Computed values

rev-vdW-DF2 predicts that the (100) face of tetragonal LaIrRhAs₂ in #129 (6.5 Å film) has a work function φ of 4.11 eV.
HSE06 predicts that the Pt_In defect in L12 Ag₃In (1 in 8) (remark: doubtful) has a ΔE_sub of 0.00 eV.
PET-OMat-S (machine-learned potential) gives cubic Co₃NiMn₄ in #229 a formation energy per atom of -0.06 eV per atom.
PBEsol predicts that the F_Cl defect (site 1 of 2) in monoclinic RbICl₆ in #12 (1 in 24) has a ΔE_sub of -1.59 eV.
r²SCAN predicts that the (100) face of triclinic Cr₅NiS₈ in #2 (10.1 Å film) (remark: not the ground state; doubtful) has a work function φ of 4.80 eV.
rVV10 gives Sn substituting for Fe (site 1 of 2) in FeCl3 in P1 (1 in 8) a ΔE_sub of -0.22 eV.
r²SCAN predicts that the V_Cu[0] defect in cubic Co₇Cu in #225 (32-atom cell) has an average nearest-neighbor outward relaxation at the defect site of -0.045 Å and a largest displacement magnitude among host-lattice atoms of 0.045 Å.
BEEF-vdW predicts that the (101) surface of LuAu4 in I4/m (10.5 Å film) has a calculated band gap of 0.00 eV.
HSE06 predicts that the (001) face of tetragonal Ra₂GeO₄ in #139 (20.0 Å film) has an EA of 0.66 eV.
r²SCAN gives triclinic Sc₃S₄ in #2 a lattice parameter a of 3.680 Å, a unit-cell edge length b of 6.379 Å and a cell length c of 6.400 Å.
SG4 gives tetragonal Ti₄CoCu₃ in #99 a DOS within ~0.4 eV of EF of 0.925 states/eV per atom.
OFR2 gives a (010) film of AgF2 (about 11 Å thick, with I for the outermost F) a calculated band gap of 0.00 eV.
HSE06 gives LaAuGe in P63/mmc a DOS within ~0.4 eV of EF of 0.388 states/eV per atom.
HSE06 gives monoclinic MnRh₃Ga₂ in #10 a magnetization M of 0.80 μB per atom.
r²SCAN+D3(BJ)-ATM predicts that Ga substituting for In (next to 4 Sb) in In2Al2AsSb3 in Pm (1 in 8) has a calculated widest DOS gap near the Fermi level EF of 0.338 eV and a calculated occupied-unoccupied gap of 0.338 eV.
rVV10 predicts that the Moᵢ[0] defect in rhombohedral Ta₃MoS₇Se in #160 (36-atom cell, from the pure elements) (remark: doubtful: the cells may differ in a second way, such as a distortion that only some of them made, so their differences needn't come from the stated change) has a formation energy of 1.62 eV.